First-principles data

ZnO (P42/mnm) by DFT (r2SCAN) => E(VB) − E(VB−1) 0.12 eV
Mg2P7Ru12 (P-6) by DFT (r2SCAN) => mean net atomic charge of Mg from Bader analysis 1.61 e, mean net atomic charge of Ru from Bader analysis -0.11 e, mean net atomic charge of P from Bader analysis -0.27 e
AlGeRu2 (P4/mmm) by DFT (r2SCAN) => 450 nm reflectance 47 %, 550 nm reflectance 37 %, 633 nm reflectance 31 %, 650 nm reflectance 29 %
LaNi3AuGa (P2/m) by DFT (r2SCAN) => ε_2^inter(3 eV) 9.9, ε_2^inter(5 eV) 6.0
ordered Hf2Ge0.5Si0.5 (I422) by DFT (r2SCAN) => number of 5d electrons per hafnium atom in filled states 3.1, centroid of the occupied Hf 5d PDOS (E_F = 0) -1.70 eV, number of 4s electrons per germanium atom in filled states 1.2, centroid of the occupied Ge 4s PDOS (E_F = 0) -9.29 eV, number of 4p electrons per germanium atom in filled states 3.0, centroid of the occupied Ge 4p PDOS (E_F = 0) -3.42 eV
delta-AuSn by DFT (r2SCAN) => mean net atomic charge of Au from Bader analysis -0.68 e, mean net atomic charge of Sn from Bader analysis 0.68 e
O8Rb2Se2Sr (R-3m) by DFT (r2SCAN) => bulk elastic modulus 42 GPa
In3PdRu2Sc3 (P-62m) by DFT (r2SCAN) => V_zz at the Sc nucleus 2.66 ×10²¹ V/m², η_Q(Sc) 0.14, Sc quadrupolar coupling magnitude 14.1 MHz, frequency of the uppermost Sc NQR line 3.02 MHz, V_zz at the Ru nucleus 5.76 ×10²¹ V/m², η_Q(Ru) 0.00
PSeY (Pnma) by DFT (r2SCAN) => nearest-neighbour P–P distance 2.25 Å, NN Y–Se separation 2.84 Å
O8P2W (P-3m1) by r2SCAN+rVV10 => formation energy per atom -2.25 eV/atom
Au6NiZn2 (C2/m) by DFT (r2SCAN) => NN Au–Zn separation 2.64 Å, NN Ni–Au separation 2.64 Å, nearest-neighbour Au–Au distance 2.79 Å
CeIrO6Sr2 (P21/c) by DFT (r2SCAN) => net magnetization 0.10 μB/atom